amorphous ternary oxide containing indium and zinc in a mole ratio of 1 to 5, Zn atom (bonded to 4 O; to 5 O without the defect; 3.73 Å from the defect) at interstitial H (charge -1; as H on metal; nearest metals Zn at 1.6 Å, Zn at 1.6 Å, Zn at 2.6 Å, Zn at 2.7 Å and Zn at 2.9 Å) by LAK on r²SCAN geometries (remark: such values missed their lab check; a learned potential made the glass; the structure isn't a minimum in HSE06; usually not the lowest form at this charge; includes a lasting rearrangement of the glass) => ⁶⁷Zn C_Q -20.4 MHz
amorphous In-Ga-Zn oxide (In:Ga:Zn = 4:1:1), Zn atom (bonded to 5 O; 3.13 Å from the defect) at an O vacancy holding two H (charge +2; as one H on metal and a hydroxyl; the missing O was bonded to 4 In; nearest metals In at 2.1 Å, In at 2.3 Å, In at 2.5 Å, In at 2.6 Å and Ga at 3.3 Å) by LAK on r²SCAN geometries (remark: such values missed their lab check; a learned potential made the glass) => ⁶⁷Zn C_Q -18.0 MHz
amorphous ternary oxide containing gallium and zinc in a mole ratio of 1 to 2, Zn atom (bonded to 4 O; 3.82 Å from the defect) at an O vacancy (charge 0; the missing O was bonded to 2 Ga and 2 Zn; nearest metals Ga at 1.5 Å, Zn at 1.5 Å, Ga at 1.9 Å, Zn at 2.9 Å and Ga at 3.5 Å) by r2SCAN (remark: such values missed their lab check; a learned potential made the glass) => ⁶⁷Zn C_Q 14.6 MHz, asymmetry ηQ of the quadrupole coupling tensor 0.50
amorphous ternary oxide containing indium and zinc in a mole ratio of 1 to 2, Zn atom (with a share of the trapped electrons; neighbours O at 1.95, 2.01 and 2.07 Å; nearest metal Zn at 2.53 Å; 1.65 Å from the defect) at an O vacancy (charge 0; the missing O was bonded to 1 In and 3 Zn; nearest metals Zn at 1.5 Å, Zn at 1.7 Å, Zn at 1.8 Å, In at 2.8 Å and In at 2.9 Å) by r2SCAN (remark: such values missed their lab check; a learned potential made the glass) => ⁶⁷Zn C_Q 10.0 MHz, asymmetry ηQ of the quadrupole coupling tensor 0.53
a-InGaZnO (In:Ga:Zn = 2:1:3), Zn atom (bonded to 4 O; 3.18 Å from the defect) at interstitial H (charge -1; as a hydroxyl; nearest metals Zn at 2.5 Å, Zn at 2.5 Å, In at 2.7 Å, Ga at 2.7 Å and Zn at 3.2 Å) by HSE06 on r²SCAN geometries (remark: such values missed their lab check; a learned potential made the glass; it may ionize in a larger cell; metals trap two of the electrons, and in HSE06 such forms are almost never as stable as charge +1) => ⁶⁷Zn C_Q 23.4 MHz
amorphous ternary oxide containing indium and zinc in a mole ratio of 1 to 3, Zn atom (bonded to 4 O; 3.50 Å from the defect) at an O vacancy holding one H (charge +1; as H on metal; the missing O was bonded to 4 Zn; nearest metals Zn at 1.9 Å, Zn at 2.0 Å, Zn at 2.0 Å, Zn at 3.0 Å and Zn at 3.5 Å) by LAK on r²SCAN geometries (remark: such values missed their lab check; a learned potential made the glass) => ⁶⁷Zn C_Q -14.1 MHz
amorphous ternary oxide containing gallium and zinc in a mole ratio of 1 to 1, Zn atom (bonded to 3 O; to 4 O without the defect; 3.84 Å from the defect) at an O vacancy holding two H (charge 0; as two H on metals; the missing O was bonded to 2 Ga and 1 Zn; nearest metals Ga at 1.7 Å, Ga at 2.9 Å, Ga at 3.1 Å, Zn at 3.6 Å and Ga at 3.7 Å) by HSE06 on r²SCAN geometries (remark: such values missed their lab check; a learned potential made the glass; includes a lasting rearrangement of the glass) => ⁶⁷Zn C_Q 47.6 MHz
amorphous Ga-Zn oxide (Ga:Zn = 5:1), Zn atom (bonded to 5 O; 3.37 Å from the defect) at interstitial H (charge -1; as H on metal; nearest metals Ga at 1.6 Å, Ga at 2.7 Å, Ga at 3.2 Å, Ga at 3.2 Å and Zn at 3.4 Å) by r2SCAN (remark: such values missed their lab check; a learned potential made the glass; usually not the lowest form at this charge; includes a lasting rearrangement of the glass) => ⁶⁷Zn C_Q 19.5 MHz, asymmetry ηQ of the quadrupole coupling tensor 0.86
amorphous ternary oxide containing gallium and zinc in a mole ratio of 1 to 5, Zn atom (bonded to 4 O; 3.92 Å from the defect) at an O vacancy (charge +2; the missing O was bonded to 4 Zn; nearest metals Zn at 1.9 Å, Zn at 2.0 Å, Zn at 2.3 Å, Zn at 2.4 Å and Ga at 2.9 Å) by r2SCAN (remark: such values missed their lab check; a learned potential made the glass; the sign means little, as η is near 1) => ⁶⁷Zn C_Q -13.5 MHz, asymmetry ηQ of the quadrupole coupling tensor 0.97
amorphous Ga-Zn oxide (Ga:Zn = 2:1), Zn atom (bonded to 4 O; 3.96 Å from the defect) at an O vacancy holding one H (charge -1; as H on metal; the missing O was bonded to 2 Ga and 1 Zn; nearest metals Ga at 1.8 Å, Ga at 1.9 Å, Ga at 3.1 Å, Ga at 3.1 Å and Zn at 3.3 Å) by r2SCAN (remark: such values missed their lab check; a learned potential made the glass; metals trap two of the electrons) => ⁶⁷Zn C_Q 11.5 MHz, asymmetry ηQ of the quadrupole coupling tensor 0.88
amorphous InGaZnO4 (cooled at 3 K/ps), Zn atom (bonded to 4 O; 2.63 Å from the defect) at interstitial H (charge -1; as a hydroxyl; nearest metals Ga at 2.4 Å, Ga at 2.4 Å, Zn at 2.6 Å, Ga at 3.2 Å and Ga at 3.3 Å) by r2SCAN (remark: such values missed their lab check; a learned potential made the glass; it may ionize in a larger cell; metals trap two of the electrons, and in HSE06 such forms are almost never as stable as charge +1) => ⁶⁷Zn C_Q -17.1 MHz, asymmetry ηQ of the quadrupole coupling tensor 0.71
amorphous In-Ga-Zn oxide (In:Ga:Zn = 5:1:6), Zn atom (bonded to 5 O; to 4 O without the defect; 2.64 Å from the defect) at interstitial H (charge -1; as a hydroxyl; nearest metals Zn at 2.3 Å, Zn at 2.6 Å, In at 2.7 Å, In at 2.9 Å and In at 2.9 Å) by r2SCAN (remark: such values missed their lab check; a learned potential made the glass; it may ionize in a larger cell; metals trap two of the electrons, and in HSE06 such forms are almost never as stable as charge +1; includes a lasting rearrangement of the glass) => ⁶⁷Zn C_Q 10.6 MHz, asymmetry ηQ of the quadrupole coupling tensor 0.64
a-InGaZnO (In:Ga:Zn = 1:1:4), Zn atom (with a share of the trapped electrons; neighbours O at 1.97, 2.05 and 2.07 Å; nearest metal Zn at 2.50 Å; 1.58 Å from the defect) at an O vacancy with one H 2.9 Å away (charge -1; as H on metal; the missing O was bonded to 4 Zn; the metals nearest to the vacant site are Zn at 1.1 Å, Zn at 1.6 Å, Zn at 2.2 Å, Zn at 3.2 Å and Zn at 3.3 Å) by LAK on r²SCAN geometries (remark: such values missed their lab check; a learned potential made the glass; metals trap two of the electrons, and in HSE06 such forms are almost never as stable as charge +1; includes a lasting rearrangement of the glass) => ⁶⁷Zn C_Q -12.3 MHz, asymmetry ηQ of the quadrupole coupling tensor 0.09
amorphous ternary oxide containing indium and zinc in a mole ratio of 5 to 1, Zn atom (bonded to 5 O at 2.01 to 2.19 Å), quenched sample no. 5, free of defects by LAK on r²SCAN geometries (remark: such values missed their lab check; a learned potential made the glass) => ⁶⁷Zn C_Q -9.2 MHz
a-InGaZnO (In:Ga:Zn = 1:3:6), Zn atom (bonded to 4 O; 3.62 Å from the defect) at interstitial H (charge -1; as a hydroxyl; nearest metals Zn at 2.4 Å, In at 2.6 Å, Ga at 2.6 Å, Ga at 2.6 Å and Zn at 2.7 Å) by LAK on r²SCAN geometries (remark: such values missed their lab check; a learned potential made the glass; metals trap two of the electrons, and in HSE06 such forms are almost never as stable as charge +1) => ⁶⁷Zn C_Q -29.3 MHz
amorphous In-Ga-Zn oxide (In:Ga:Zn = 1:2:1), Zn atom (bonded to 4 O; 2.57 Å from the defect) at an O vacancy holding two H (charge +2; as one H on metal and a hydroxyl; the missing O was bonded to 2 Ga and 1 Zn; nearest metals Ga at 1.6 Å, Zn at 2.7 Å, Ga at 2.8 Å, Ga at 2.8 Å and Ga at 3.1 Å) by HSE06 on r²SCAN geometries (remark: such values missed their lab check; a learned potential made the glass) => ⁶⁷Zn C_Q -23.1 MHz